CaLaS2 (R-3m) | PET-OMat-S (machine-learned potential) (remark: without LO-TO splitting) | highest zone-center phonon frequency: 259 cm⁻¹
NbCo4Ag (F-43m) | PBEsol | net magnetic moment: 0.51 μB per atom
HgGa4P4S (R3m) | r²SCAN | volume: 21.2 Å³ per atom
CdZrZnSn (Pmmm) | HSE06 (remark: doubtful: it includes the strain energy of another functional's geometry) | formation energy: -0.30 eV per atom
TiMoCN (I-4m2), fixed TiNbCN cell | HSE06 | density of states within about 0.2 eV of the Fermi level: 0.469 states/eV per atom
ZrCuGa (F-43m) | PBEsol | volume: 17.2 Å³ per atom
Mg2C3 (C2/m) | DD-RSH-CAM | theoretical band gap: 2.71 eV
R-phase BiFeO3, (10-10) in-plane biaxial strain of +2% | r²SCAN+rVV10 | largest spin moment on one atom: 3.877 μB | energy relative to the unstrained cell: 4.235 meV/atom | mean in-plane stress, positive in tension: 2.688 GPa [expt.: unstrained BiFeO3 (R3c): ordered moment = 3.75 μB (for Fe)]